Calculated properties

r2SCAN gives a Ga atom (bonded to 4 O and 1 H; to 5 O without the defect; 1.83 Å from the defect) at an O vacancy holding one H (charge -1; as H on metal; the missing O was bonded to 1 Ga and 3 Zn; nearest metals Zn at 1.6 Å, Zn at 2.2 Å, Zn at 2.2 Å, Ga at 2.3 Å and Zn at 3.3 Å) in Ga-Zn-O in the amorphous phase (Ga:Zn at. ratio 1:5) (remark: not checked against measurements; a learned potential made the glass; it may ionize in a larger cell; metals trap two of the electrons, and in HSE06 such forms are almost never as stable as charge +1; without the cell's charged background, about 0.2 eV higher per unit of positive charge; with the core hole its sign may differ) an initial-state Ga 1s binding-energy shift (relative to its element's mean in the defect-free film) of 0.00 eV and an initial-state Ga 1s binding-energy shift (relative to the same atom without the defect) of 0.12 eV.
transition-state theory on rev-vdW-DF2//r2SCAN+rVV10 predicts that the ligand transfer F* + Zn(C2H5)2 → C2H5* + ZnF(C2H5), which hands C2H5 to a top Hf atom (originally bonded to 6 F) on HfF$_{4}$ (100) (1.52 nm² surface cell) (remark: r2SCAN+rVV10 missed its lab check on barriers; a higher saddle may lie on the way; the barrier may be largely the molecule's release from another site; the products lie above the transition state) has a log10 of the rate constant of crossing the barrier in s⁻¹ (from the adsorbed state, 150 °C) of 8.3, a log10 of the rate constant of crossing the barrier in s⁻¹ (from the adsorbed state, 250 °C) of 9.0 and a log10 of the rate constant of crossing the barrier in s⁻¹ (from the adsorbed state, 350 °C) of 9.4.